Calculations on decohesion at a (111) layer of aluminum atoms substituting for copper in Cu (Fm$\bar{3}$m) (18.09 Al per nm² or 1 per primitive cell of the plane, neutral cell, cut between atomic planes 2.06 Å apart) with PBEsol on rescaled r²SCAN geometries (remark: not checked against measurements) yield a change in the rigid work of separation per Al atom (from the pure crystal's) of -0.21 eV, a peak traction (in rigid separation, estimated at r2SCAN's peak opening) of 20.5 GPa and a relative change in the peak traction (from the pure crystal's, estimated at r2SCAN's peak opening) of -13.6 %.
With RPBE on rescaled r²SCAN geometries, we obtain for cleavage through a sheet of Al on Ru sites in the (0001) plane of Ru (P63/mmc) (15.79 Al per nm² or 1 per primitive cell of the plane, neutral cell, cut between atomic planes 2.13 Å apart) (remark: not checked against measurements) a change in the rigid work of separation per Al atom (from the pure crystal's) of -0.21 eV, a peak traction (in rigid separation, estimated at r2SCAN's peak opening) of 33.5 GPa and a relative change in the peak traction (from the pure crystal's, estimated at r2SCAN's peak opening) of -1.7 %.